Simulation summary

- Ga (space group R-3m), no spin: hybrid DFT (HSE06) formation enthalpy 0.06 eV atom⁻¹